Simulation summary

At the DD-PBE0 on HSE06 geometries level, a complex of a gallium vacancy and a nitrogen vacancy in alpha-gallium nitride (charge +2, spin 1, about Cs symmetry, nucleus: Ga with 4 N at 1.87 to 1.97 Å, 4.67 Å from the atom with the most spin) shows a CQ(⁶⁹Ga) of -26.3 MHz and a spin density integrated over the atom's Voronoi cell of 0.001 electrons.